Computed values

| compound | space group | functional | remark | net magnetization [Bohr magnetons per atom] |
|---|---|---|---|---|
| Si7P8 | P21/m | HSE06 | - | 0.00 |
| WSi2N4 | P63/mmc | r2SCAN | - | 0.00 |
| Na2CdGeO4 | Pmn21 | HSE06 | - | 0.00 |
| Ta9WGa6C2 | P312 | r2SCAN | - | 0.00 |
| SrMg2N2 | P-3m1 | r2SCAN | - | 0.00 |
| WO2 | P21/m | r2SCAN | - | 0.00 |
| Fe3Sb | Pm-3n | r2SCAN | - | 1.97 |
| CaMg2P2 | P-3m1 | HSE06 | - | 0.00 |
| Cs5Tl3Ni8Cr12O48 | P1 | r²SCAN+U | the magnetic order is undecided | 0.05 |
| SiB2S3 | R-3m | r2SCAN | - | 0.00 |
| Ti3BeB5 | Pmma | r2SCAN | - | 0.00 |
| CsHgBr3 | Pm-3m | r²SCAN+rVV10 | - | 0.00 |
| TiNbTe4 | P2/c | r²SCAN+D4 | the magnetic order is undecided | 0.13 |
| AuSi2P3 | P3m1 | HSEsol | - | 0.00 |
| ScZrAl6 | Fm-3m | r2SCAN | - | 0.00 |
| RbPrCdS3 | Cmcm | r²SCAN+rVV10 | 4f moments left out | 0.00 |
| Cs2NiAs2 | Cmcm | r2SCAN | - | 0.00 |
| Sr5V3O13 | P-3 | r2SCAN | - | 0.00 |
| Li3Y4MgSn4Bi4 | P-4m2 | r²SCAN+rVV10 | - | 0.00 |
| AlB2 | I41/amd | r2SCAN | - | 0.00 |
| Pt3Al5Ge | P3m1 | r2SCAN | - | 0.00 |
| Sc2TiPt6Al3 | I4/mmm | r2SCAN | - | 0.00 |
| Re2C | P63/mmc | r²SCAN+rVV10 | - | 0.00 |
| CsTl4Al5Ge5O20 | P-4 | HSE06 | - | 0.00 |